Relaxed structures from a DFT study of F on O's site next to In on Sn's site in SnO2 (P42/mnm)

They can include metastable forms and reference structures, such as a clean host or a free molecule. Learned potentials proposed many of the starting structures, and made any amorphous part.

A periodic cell (FInO79Sn39, charge +1, net moment 1 μB), relaxed in HSE06:
120
Lattice="9.5091 -4.7546 -6.3757 -4.7546 -9.5091 6.3757 -9.5091 4.7546 -6.3757" pbc="T T T"
O 0.936 -0.878 -11.162
O 1.464 -3.252 -9.572
O -1.521 -1.498 -9.579
Sn -0.101 -0.097 -9.567
O -3.291 1.436 -9.572
O -3.846 -5.715 -7.959
O -0.903 -3.803 -7.985
O 3.839 -3.831 -7.971
Sn -2.406 -2.404 -7.955
Sn 2.399 -2.365 -7.973
O -3.839 -0.936 -7.972
O 0.926 -0.907 -7.993
O -5.669 0.925 -7.969
O -1.42 -6.165 -6.5
F -3.318 -8.075 -6.446
O 3.293 -6.209 -6.375
Sn -4.767 -4.765 -6.365
Sn 4.749 -4.76 -6.375
Sn 0.032 -4.72 -6.393
O -3.298 -3.32 -6.361
O 1.468 -3.269 -6.375
O 6.217 -3.318 -6.368
O -6.198 -1.463 -6.373
O -1.449 -1.458 -6.385
Sn -4.752 -0.008 -6.375
O -3.295 1.441 -6.382
O -8.042 1.501 -6.367
O -5.646 -8.578 -4.788
O -0.934 -8.617 -4.776
O 3.818 -8.6 -4.782
Sn 7.059 -7.201 -4.783
Sn -7.142 -7.124 -4.783
Sn 2.374 -7.128 -4.782
In -2.198 -6.949 -4.773
O -3.884 -5.709 -4.775
O 0.9 -5.679 -4.783
O 5.654 -5.703 -4.782
O -0.925 -3.851 -4.782
O -5.7 -3.834 -4.785
O 3.836 -3.826 -4.782
Sn -7.135 -2.368 -4.782
Sn -2.365 -2.375 -4.782
Sn 2.398 -2.354 -4.782
O -8.549 -0.879 -4.781
O -3.823 -0.925 -4.782
O 0.934 -0.902 -4.781
O -5.665 0.925 -4.781
Sn -7.097 2.398 -4.782
O -1.445 -10.947 -3.186
Sn 0.019 -9.504 -3.196
Sn 4.724 -9.535 -3.183
O 6.187 -8.098 -3.17
O 1.453 -8.04 -3.181
O -6.221 -6.221 -3.187
O 3.294 -6.209 -3.19
Sn -4.773 -4.754 -3.2
Sn 4.749 -4.76 -3.189
Sn -9.509 -4.74 -3.187
Sn 0.038 -4.716 -3.168
O -8.068 -3.28 -3.186
O -3.299 -3.316 -3.2
O 1.47 -3.265 -3.188
O -6.199 -1.464 -3.189
O -1.449 -1.458 -3.179
O -10.934 -1.415 -3.248
Sn -9.478 0.04 -3.199
Sn -4.751 -0.009 -3.188
O -3.294 1.44 -3.181
O -3.321 -8.073 -3.137
O -1.402 -6.148 -3.054
Sn -11.812 -2.297 -1.675
Sn 2.363 -11.893 -1.588
O 0.917 -10.424 -1.592
O -5.673 -8.591 -1.616
O -0.953 -8.587 -1.608
O 3.826 -8.602 -1.587
Sn -7.15 -7.135 -1.599
Sn 2.384 -7.124 -1.59
O -8.594 -5.666 -1.595
O -3.854 -5.72 -1.613
O 0.962 -5.635 -1.573
O -10.458 -3.824 -1.586
O -5.686 -3.846 -1.599
O -0.896 -3.795 -1.575
Sn -7.129 -2.369 -1.597
Sn -2.403 -2.403 -1.607
Sn 2.401 -2.362 -1.59
O -8.557 -0.885 -1.612
O -3.838 -0.935 -1.591
O 0.926 -0.904 -1.568
Sn -2.301 -7.051 -1.512
O 3.287 -10.973 -0.002
O -1.452 -10.946 -0.005
Sn -4.748 -9.503 -0.005
Sn 0.001 -9.497 -0.001
O -3.287 -8.038 -0.006
O 1.437 -8.033 -0.003
O -10.95 -6.195 -0.001
O -6.219 -6.234 -0.006
Sn -4.786 -4.781 -0.004
Sn -9.501 -4.743 0.008
Sn 0.034 -4.714 0.011
O -8.06 -3.285 -0.005
O -3.322 -3.347 -0.02
O -1.52 -1.495 0.016
Sn -0.095 -0.093 0.001
O -1.424 -6.169 0.061
O 0.915 -10.425 1.594
O -5.664 -8.586 1.595
O -0.929 -8.582 1.593
Sn -7.14 -7.15 1.594
Sn -2.388 -7.134 1.595
O -8.571 -5.681 1.592
O -3.851 -5.69 1.594
O -0.91 -3.802 1.594
O -1.452 -10.945 3.193
Sn -4.749 -9.505 3.194
O -3.287 -8.04 3.204
O -6.219 -6.234 3.194
O -5.667 -8.592 4.806

A periodic cell (FInO79Sn39), relaxed in HSE06:
120
Lattice="9.5091 -4.7546 -6.3757 -4.7546 -9.5091 6.3757 -9.5091 4.7546 -6.3757" pbc="T T T"
O 0.934 -0.892 -11.186
O 1.467 -3.273 -9.573
O -1.453 -1.446 -9.582
O -3.297 1.449 -9.574
O -3.835 -5.703 -7.964
O -0.91 -3.818 -7.983
O 3.835 -3.83 -7.969
Sn -2.364 -2.363 -7.972
Sn 2.383 -2.369 -7.967
O -3.827 -0.92 -7.974
O 0.91 -0.937 -7.964
O -5.672 0.92 -7.97
F -3.334 -8.09 -6.473
O -1.45 -6.201 -6.45
O 3.294 -6.208 -6.375
Sn 0.003 -4.75 -6.383
Sn 4.749 -4.758 -6.376
Sn -4.758 -4.742 -6.369
O -3.294 -3.291 -6.385
O 1.459 -3.296 -6.374
O 6.216 -3.313 -6.374
O -6.196 -1.462 -6.376
O -1.45 -1.455 -6.369
Sn -4.751 -0.006 -6.375
Sn -0.001 -0.002 -6.374
O -3.3 1.448 -6.375
O -8.054 1.476 -6.369
O -5.652 -8.576 -4.81
O -0.903 -8.628 -4.797
O 3.825 -8.593 -4.778
Sn 7.099 -7.161 -4.768
Sn -7.132 -7.126 -4.787
Sn 2.372 -7.131 -4.781
O -3.881 -5.666 -4.798
O 0.91 -5.679 -4.783
O 5.666 -5.687 -4.781
O -5.698 -3.821 -4.779
O -0.925 -3.843 -4.783
O 3.833 -3.83 -4.782
Sn -7.136 -2.371 -4.783
Sn -2.374 -2.38 -4.782
Sn 2.382 -2.372 -4.782
O -8.568 -0.898 -4.789
O -3.829 -0.924 -4.779
O 0.927 -0.914 -4.772
O -5.67 0.924 -4.783
Sn -7.112 2.393 -4.789
In -2.296 -7.049 -4.717
O -10.933 -1.419 -3.254
O -1.453 -10.963 -3.187
Sn -4.736 -9.489 -3.185
Sn -0.002 -9.502 -3.194
Sn 4.745 -9.521 -3.185
O 6.207 -8.068 -3.171
O 1.457 -8.048 -3.183
O -6.224 -6.22 -3.186
O 3.301 -6.21 -3.191
Sn -9.513 -4.75 -3.188
Sn -4.765 -4.769 -3.198
Sn 4.754 -4.756 -3.189
Sn 0.014 -4.74 -3.172
O -8.071 -3.286 -3.187
O -3.307 -3.309 -3.2
O 1.46 -3.285 -3.188
O -1.457 -1.456 -3.179
O -6.214 -1.448 -3.189
Sn -9.479 0.034 -3.201
Sn -4.755 -0.001 -3.188
O -3.289 1.441 -3.18
O -3.308 -8.061 -3.136
O -1.406 -6.158 -3.064
Sn -11.803 -2.293 -1.67
Sn 2.37 -11.885 -1.591
O 0.92 -10.434 -1.598
O -5.696 -8.603 -1.588
O -0.919 -8.594 -1.588
O 3.833 -8.594 -1.595
Sn -7.14 -7.141 -1.595
Sn -2.383 -7.133 -1.588
Sn 2.38 -7.126 -1.593
O -8.591 -5.673 -1.597
O -3.849 -5.674 -1.59
O 0.966 -5.638 -1.577
O -10.453 -3.83 -1.59
O -5.685 -3.833 -1.604
O -0.899 -3.792 -1.579
Sn -7.13 -2.373 -1.598
Sn -2.41 -2.408 -1.606
Sn 2.385 -2.38 -1.59
O -8.579 -0.907 -1.607
O -3.844 -0.933 -1.594
O 0.921 -0.912 -1.574
O -1.452 -10.962 0.003
O 3.288 -10.959 -0.007
Sn 0.004 -9.504 -0.004
O -3.306 -8.057 0.005
O 1.451 -8.044 -0.002
O -10.95 -6.211 -0.011
O -6.218 -6.22 -0.002
O -1.454 -6.204 0.005
Sn -9.494 -4.756 0.006
Sn -4.774 -4.763 -0.004
Sn 0.001 -4.747 -0.001
O -8.048 -3.295 -0.007
O -3.319 -3.317 0.002
O -1.519 -1.49 0.002
Sn -0.098 -0.097 -0.001
O 0.918 -10.429 1.593
O -5.668 -8.587 1.603
O -0.926 -8.588 1.593
Sn -7.133 -7.142 1.597
Sn -2.382 -7.132 1.573
O -8.568 -5.69 1.599
O -3.842 -5.681 1.595
O -0.915 -3.814 1.589
O -1.458 -10.959 3.192
Sn -4.748 -9.503 3.195
O -3.281 -8.036 3.2
O -6.204 -6.227 3.194
O -5.668 -8.59 4.802

A periodic cell (FInO79Sn39, charge +1, net moment 1 μB), relaxed in DD-r2SCAN (24.3% exact exchange):
120
Lattice="9.4416 -4.7208 -6.343 -4.7208 -9.4416 6.343 -9.4416 4.7208 -6.343" pbc="T T T"
O 0.935 -0.87 -11.103
O 1.452 -3.229 -9.522
O -1.508 -1.486 -9.529
Sn -0.1 -0.096 -9.516
O -3.266 1.424 -9.522
O 0.922 -0.901 -7.951
O -3.817 -5.677 -7.916
O -0.896 -3.773 -7.943
O 3.812 -3.8 -7.929
Sn -2.388 -2.387 -7.913
Sn 2.383 -2.347 -7.93
O -3.809 -0.93 -7.929
O -5.629 0.922 -7.927
O -1.405 -6.118 -6.469
F -3.294 -8.017 -6.41
Sn 0.034 -4.686 -6.359
O -1.436 -1.445 -6.351
O 3.273 -6.161 -6.34
Sn -4.732 -4.73 -6.33
Sn 4.717 -4.725 -6.341
O -3.275 -3.298 -6.327
O 6.174 -3.296 -6.334
O 1.458 -3.246 -6.34
O -6.15 -1.45 -6.339
Sn -4.717 -0.007 -6.341
O -3.271 1.429 -6.348
O -7.985 1.491 -6.332
O -5.603 -8.512 -4.761
O 3.791 -8.536 -4.756
Sn -7.088 -7.072 -4.756
Sn 2.359 -7.076 -4.756
Sn 7.01 -7.149 -4.758
O 5.617 -5.664 -4.756
O 0.897 -5.64 -4.757
O -5.66 -3.804 -4.758
O -0.919 -3.821 -4.756
O 3.809 -3.795 -4.756
Sn -7.083 -2.35 -4.756
Sn -2.347 -2.357 -4.756
Sn 2.383 -2.336 -4.756
O -8.485 -0.873 -4.754
O -3.792 -0.92 -4.756
O 0.931 -0.896 -4.756
O -5.625 0.921 -4.754
Sn -7.045 2.383 -4.756
O -0.929 -8.555 -4.75
In -2.18 -6.898 -4.75
O -3.855 -5.671 -4.75
O -1.431 -10.866 -3.168
Sn 4.692 -9.466 -3.165
Sn 0.021 -9.435 -3.178
O 1.442 -7.984 -3.163
O 6.142 -8.043 -3.152
O -6.172 -6.174 -3.168
O 3.274 -6.161 -3.172
Sn -9.439 -4.706 -3.168
Sn -4.737 -4.719 -3.181
Sn 0.04 -4.681 -3.15
Sn 4.718 -4.726 -3.171
O -8.012 -3.257 -3.168
O -3.275 -3.293 -3.181
O 1.459 -3.242 -3.17
O -6.151 -1.451 -3.171
O -10.853 -1.403 -3.228
O -1.434 -1.445 -3.161
Sn -9.41 0.04 -3.181
Sn -4.716 -0.008 -3.17
O -3.27 1.428 -3.163
O -3.297 -8.017 -3.12
O -1.389 -6.102 -3.036
Sn -11.729 -2.282 -1.664
Sn 2.348 -11.807 -1.578
O 0.915 -10.351 -1.582
O -5.632 -8.527 -1.607
O -0.947 -8.524 -1.598
O 3.798 -8.538 -1.577
Sn -7.097 -7.084 -1.589
Sn 2.369 -7.073 -1.58
O -3.823 -5.681 -1.603
O -8.529 -5.628 -1.585
O 0.959 -5.596 -1.563
O -10.385 -3.796 -1.576
O -5.646 -3.816 -1.589
O -0.89 -3.765 -1.565
Sn -7.076 -2.351 -1.587
Sn -2.383 -2.383 -1.596
Sn 2.386 -2.344 -1.58
O -8.491 -0.879 -1.602
O -3.807 -0.929 -1.581
O 0.926 -0.895 -1.557
Sn -2.281 -6.998 -1.501
O -1.438 -10.866 -0.004
O 3.266 -10.892 0
Sn -4.713 -9.434 -0.004
Sn 0.003 -9.429 0
O -3.264 -7.982 -0.005
O 1.427 -7.977 -0.002
O -6.172 -6.188 -0.004
O -10.868 -6.149 0.001
Sn -9.431 -4.709 0.009
Sn -4.75 -4.747 -0.003
Sn 0.036 -4.679 0.013
O -8.004 -3.262 -0.003
O -3.298 -3.324 -0.019
O -1.504 -1.48 0.019
Sn -0.088 -0.087 0.003
O -1.409 -6.122 0.064
O 0.913 -10.352 1.588
O -5.624 -8.523 1.588
O -0.922 -8.518 1.587
Sn -7.087 -7.099 1.587
Sn -2.369 -7.082 1.589
O -3.82 -5.651 1.587
O -8.506 -5.642 1.586
O -0.904 -3.772 1.587
O -1.437 -10.864 3.178
Sn -4.713 -9.437 3.179
O -3.265 -7.984 3.189
O -6.172 -6.187 3.179
O -5.624 -8.526 4.784

A periodic cell (FInO79Sn39), relaxed in DD-r2SCAN (24.3% exact exchange):
120
Lattice="9.4416 -4.7208 -6.343 -4.7208 -9.4416 6.343 -9.4416 4.7208 -6.343" pbc="T T T"
O 0.932 -0.886 -11.129
O 1.455 -3.252 -9.524
O -1.44 -1.434 -9.532
O -3.274 1.436 -9.524
O -3.808 -5.666 -7.922
O -0.904 -3.789 -7.941
O 3.806 -3.801 -7.927
Sn 2.367 -2.353 -7.925
Sn -2.346 -2.347 -7.93
O -3.797 -0.915 -7.932
O 0.906 -0.933 -7.922
O -5.633 0.915 -7.928
F -3.31 -8.034 -6.438
O -1.437 -6.155 -6.417
O -3.272 -3.27 -6.351
O 3.274 -6.162 -6.341
Sn -4.725 -4.708 -6.336
Sn 0.003 -4.717 -6.349
Sn 4.717 -4.724 -6.342
O 1.448 -3.275 -6.34
O 6.172 -3.292 -6.34
O -6.15 -1.451 -6.342
O -1.438 -1.444 -6.335
Sn -4.717 -0.006 -6.342
Sn 0 -0.002 -6.341
O -3.278 1.436 -6.341
O -7.998 1.464 -6.335
O -0.9 -8.566 -4.772
O -5.611 -8.511 -4.785
O 3.797 -8.53 -4.752
Sn -7.079 -7.076 -4.762
Sn 2.355 -7.08 -4.756
O -3.853 -5.629 -4.773
O 0.907 -5.641 -4.758
O 5.628 -5.649 -4.756
O -5.658 -3.793 -4.753
O -0.919 -3.813 -4.758
O 3.805 -3.802 -4.756
Sn -7.085 -2.354 -4.757
Sn -2.356 -2.364 -4.756
Sn 2.366 -2.355 -4.757
O -8.505 -0.894 -4.764
O -3.799 -0.919 -4.754
O -5.631 0.919 -4.758
Sn -7.061 2.377 -4.763
Sn 7.05 -7.11 -4.743
In -2.281 -7.002 -4.693
O 0.923 -0.91 -4.747
O -1.439 -10.884 -3.169
Sn 4.712 -9.453 -3.168
Sn -4.703 -9.423 -3.168
Sn -0.002 -9.435 -3.177
O 1.445 -7.993 -3.166
O 6.162 -8.013 -3.153
O -6.177 -6.173 -3.168
O 3.28 -6.164 -3.173
Sn -9.445 -4.718 -3.171
Sn -4.73 -4.736 -3.18
Sn 0.015 -4.706 -3.155
Sn 4.721 -4.722 -3.172
O -8.015 -3.264 -3.17
O -3.284 -3.288 -3.182
O 1.448 -3.263 -3.171
O -10.853 -1.408 -3.235
O -6.167 -1.436 -3.172
O -1.443 -1.443 -3.161
Sn -9.412 0.033 -3.184
Sn -4.721 -0.001 -3.171
O -3.267 1.428 -3.163
O -3.287 -8.007 -3.116
O -1.393 -6.113 -3.047
Sn -11.721 -2.279 -1.659
Sn 2.355 -11.8 -1.582
O 0.916 -10.362 -1.589
O -5.657 -8.541 -1.579
O -0.914 -8.532 -1.578
O 3.804 -8.53 -1.586
Sn -7.089 -7.091 -1.586
Sn -2.365 -7.082 -1.578
Sn 2.364 -7.076 -1.584
O -8.527 -5.635 -1.588
O -3.819 -5.636 -1.58
O 0.962 -5.6 -1.568
O -10.382 -3.803 -1.58
O -5.646 -3.804 -1.594
O -0.894 -3.764 -1.57
Sn -7.079 -2.356 -1.589
Sn -2.391 -2.39 -1.596
Sn 2.368 -2.363 -1.581
O -8.515 -0.903 -1.598
O -3.814 -0.928 -1.585
O 0.92 -0.905 -1.564
O -1.439 -10.883 0.004
O 3.267 -10.878 -0.006
Sn 0.004 -9.438 -0.003
O -3.284 -8.002 0.006
O 1.44 -7.989 -0.001
O -10.869 -6.167 -0.01
O -6.172 -6.174 -0.001
O -1.441 -6.158 0.006
Sn -9.426 -4.723 0.007
Sn -4.74 -4.73 -0.003
Sn 0.002 -4.713 0
O -7.992 -3.274 -0.006
O -3.296 -3.295 0.003
O -1.504 -1.476 0.003
Sn -0.092 -0.092 -0.001
O 0.914 -10.358 1.586
O -5.629 -8.525 1.595
O -0.921 -8.525 1.586
Sn -7.081 -7.092 1.59
Sn -2.364 -7.082 1.566
O -8.505 -5.651 1.593
O -3.812 -5.642 1.588
O -0.91 -3.786 1.582
O -1.445 -10.88 3.177
Sn -4.713 -9.436 3.179
O -3.259 -7.981 3.184
O -6.157 -6.181 3.178
O -5.626 -8.525 4.779

A periodic cell (FInO79Sn39, charge +1, net moment 1 μB), relaxed in HSEsol:
120
Lattice="9.4363 -4.7181 -6.3447 -4.7181 -9.4363 6.3447 -9.4363 4.7181 -6.3447" pbc="T T T"
O 0.936 -0.866 -11.107
O 1.452 -3.226 -9.524
O -1.505 -1.483 -9.532
Sn -0.093 -0.09 -9.519
O -3.262 1.424 -9.525
O 0.924 -0.897 -7.952
O -3.816 -5.673 -7.918
O -0.896 -3.773 -7.944
O 3.81 -3.8 -7.931
Sn -2.384 -2.384 -7.916
Sn 2.382 -2.346 -7.932
O -3.807 -0.928 -7.931
O -5.624 0.92 -7.929
O -1.407 -6.117 -6.464
F -3.291 -8.011 -6.412
Sn 0.032 -4.684 -6.359
O -1.435 -1.445 -6.353
O 3.27 -6.159 -6.342
Sn -4.729 -4.727 -6.332
Sn 4.715 -4.723 -6.342
O -3.271 -3.295 -6.328
O 6.172 -3.293 -6.335
O 1.457 -3.243 -6.342
O -6.147 -1.451 -6.34
Sn -4.714 -0.007 -6.342
O -3.268 1.429 -6.349
O -7.981 1.491 -6.334
O -0.931 -8.552 -4.751
O -5.597 -8.505 -4.763
O 3.79 -8.531 -4.757
Sn -7.084 -7.068 -4.758
Sn 2.357 -7.072 -4.757
Sn 7.008 -7.144 -4.758
O -3.855 -5.67 -4.75
O 5.613 -5.66 -4.757
O 0.896 -5.636 -4.758
O -5.656 -3.803 -4.76
O -0.917 -3.819 -4.757
O 3.808 -3.794 -4.757
Sn -2.345 -2.355 -4.757
Sn -7.08 -2.349 -4.757
Sn 2.382 -2.335 -4.757
O -8.481 -0.872 -4.756
O -3.79 -0.918 -4.757
O 0.93 -0.895 -4.756
O -5.621 0.919 -4.756
Sn -7.041 2.381 -4.757
In -2.183 -6.898 -4.747
O -1.43 -10.863 -3.169
Sn 4.69 -9.46 -3.166
Sn 0.02 -9.431 -3.179
O 1.442 -7.978 -3.164
O 6.141 -8.036 -3.152
O -6.172 -6.169 -3.169
O 3.272 -6.159 -3.173
Sn -9.434 -4.703 -3.169
Sn -4.735 -4.716 -3.182
Sn 0.039 -4.679 -3.152
Sn 4.715 -4.723 -3.172
O -8.006 -3.254 -3.169
O -3.272 -3.291 -3.183
O 1.459 -3.239 -3.171
O -6.149 -1.451 -3.172
O -10.848 -1.403 -3.23
O -1.434 -1.445 -3.162
Sn -9.404 0.04 -3.182
Sn -4.713 -0.009 -3.171
O -3.267 1.429 -3.163
O -3.293 -8.009 -3.12
O -1.389 -6.1 -3.039
Sn -11.721 -2.28 -1.664
Sn 2.347 -11.801 -1.579
O 0.913 -10.344 -1.582
O -5.626 -8.521 -1.606
O -0.946 -8.522 -1.599
O 3.798 -8.534 -1.578
Sn -7.094 -7.079 -1.59
Sn 2.368 -7.069 -1.581
O -3.825 -5.677 -1.604
O -8.526 -5.623 -1.585
O 0.958 -5.591 -1.564
O -10.378 -3.795 -1.576
O -5.642 -3.814 -1.589
O -0.888 -3.764 -1.566
Sn -7.073 -2.35 -1.588
Sn -2.382 -2.382 -1.597
Sn 2.384 -2.343 -1.581
O -8.489 -0.879 -1.602
O -3.806 -0.928 -1.582
O 0.924 -0.894 -1.558
Sn -2.284 -6.998 -1.505
O -1.438 -10.861 -0.004
O 3.263 -10.886 -0.001
Sn -4.71 -9.429 -0.003
Sn 0.003 -9.424 0.001
O -3.262 -7.977 -0.004
O 1.426 -7.971 -0.002
O -6.169 -6.185 -0.003
O -10.863 -6.147 0
Sn -9.426 -4.706 0.009
Sn -4.748 -4.743 -0.002
Sn 0.034 -4.678 0.012
O -7.999 -3.259 -0.003
O -3.294 -3.322 -0.019
O -1.505 -1.48 0.019
Sn -0.088 -0.088 0.003
O -1.411 -6.121 0.061
O 0.91 -10.345 1.588
O -5.619 -8.518 1.589
O -0.921 -8.514 1.587
Sn -7.083 -7.095 1.588
Sn -2.367 -7.078 1.589
O -8.502 -5.637 1.586
O -3.819 -5.646 1.588
O -0.902 -3.771 1.587
O -1.438 -10.859 3.179
Sn -4.71 -9.431 3.18
O -3.262 -7.978 3.19
O -6.169 -6.184 3.179
O -5.62 -8.521 4.785

A periodic cell (FInO79Sn39), relaxed in HSEsol:
120
Lattice="9.4363 -4.7181 -6.3447 -4.7181 -9.4363 6.3447 -9.4363 4.7181 -6.3447" pbc="T T T"
O 0.931 -0.884 -11.131
O 1.456 -3.249 -9.526
O -1.44 -1.434 -9.535
O -3.271 1.436 -9.527
O -3.807 -5.662 -7.924
O -0.903 -3.789 -7.943
O 3.805 -3.8 -7.929
Sn 2.366 -2.351 -7.927
Sn -2.344 -2.345 -7.932
O -3.796 -0.914 -7.934
O 0.904 -0.932 -7.925
O -5.629 0.913 -7.93
F -3.307 -8.028 -6.439
O -1.438 -6.153 -6.416
Sn 0.003 -4.715 -6.351
O -3.269 -3.267 -6.353
O 3.271 -6.16 -6.343
Sn -4.721 -4.705 -6.338
Sn 4.714 -4.722 -6.344
O 1.448 -3.272 -6.342
O 6.169 -3.289 -6.342
O -6.147 -1.452 -6.344
O -1.438 -1.444 -6.337
Sn -4.714 -0.007 -6.343
Sn 0 -0.002 -6.343
O -3.275 1.436 -6.343
O -7.993 1.465 -6.337
O -0.9 -8.561 -4.773
O -5.607 -8.507 -4.786
O 3.796 -8.526 -4.754
Sn -7.075 -7.072 -4.763
Sn 2.354 -7.076 -4.757
O -3.85 -5.627 -4.774
O 0.905 -5.636 -4.759
O 5.624 -5.645 -4.757
O -5.654 -3.792 -4.754
O -0.917 -3.812 -4.759
O 3.804 -3.8 -4.758
Sn -7.081 -2.353 -4.758
Sn -2.355 -2.362 -4.758
Sn 2.365 -2.353 -4.759
O -8.501 -0.892 -4.765
O -3.797 -0.918 -4.755
O -5.627 0.918 -4.759
Sn -7.057 2.376 -4.764
Sn 7.045 -7.106 -4.744
In -2.278 -6.996 -4.693
O 0.922 -0.908 -4.748
O -1.44 -10.879 -3.17
Sn -4.7 -9.417 -3.169
Sn -0.003 -9.429 -3.178
Sn 4.71 -9.448 -3.169
O 1.445 -7.987 -3.166
O 6.16 -8.008 -3.154
O -6.174 -6.171 -3.169
O 3.277 -6.162 -3.174
Sn -9.44 -4.715 -3.172
Sn -4.727 -4.734 -3.181
Sn 0.016 -4.703 -3.156
Sn 4.718 -4.72 -3.173
O -8.01 -3.261 -3.171
O -3.281 -3.286 -3.184
O 1.448 -3.26 -3.172
O -10.848 -1.408 -3.236
O -6.165 -1.436 -3.173
O -1.444 -1.443 -3.162
Sn -9.406 0.033 -3.185
Sn -4.718 -0.001 -3.172
O -3.264 1.428 -3.164
O -3.283 -8 -3.12
O -1.394 -6.11 -3.049
Sn -11.713 -2.277 -1.659
Sn 2.353 -11.793 -1.582
O 0.914 -10.355 -1.59
O -5.653 -8.538 -1.58
O -0.913 -8.528 -1.578
O 3.803 -8.527 -1.586
Sn -7.085 -7.087 -1.587
Sn -2.364 -7.079 -1.579
Sn 2.363 -7.072 -1.584
O -8.523 -5.631 -1.589
O -3.818 -5.632 -1.581
O 0.961 -5.595 -1.569
O -10.375 -3.802 -1.58
O -5.641 -3.803 -1.595
O -0.891 -3.762 -1.571
Sn -7.074 -2.355 -1.59
Sn -2.39 -2.389 -1.597
Sn 2.367 -2.362 -1.582
O -8.512 -0.902 -1.598
O -3.813 -0.927 -1.585
O 0.918 -0.904 -1.565
O -1.439 -10.877 0.004
O 3.264 -10.872 -0.006
Sn 0.004 -9.432 -0.003
O -3.281 -7.996 0.006
O 1.44 -7.983 -0.001
O -10.864 -6.164 -0.01
O -6.17 -6.172 -0.001
O -1.441 -6.156 0.006
Sn -9.42 -4.72 0.007
Sn -4.737 -4.727 -0.003
Sn 0.002 -4.711 0
O -7.987 -3.271 -0.006
O -3.293 -3.293 0.003
O -1.506 -1.477 0.003
Sn -0.093 -0.093 -0.001
O 0.913 -10.351 1.586
O -5.625 -8.52 1.596
O -0.92 -8.522 1.586
Sn -7.077 -7.088 1.59
Sn -2.363 -7.078 1.566
O -8.502 -5.647 1.593
O -3.811 -5.638 1.588
O -0.908 -3.784 1.582
O -1.445 -10.874 3.178
Sn -4.71 -9.43 3.18
O -3.256 -7.976 3.186
O -6.155 -6.179 3.179
O -5.622 -8.521 4.78
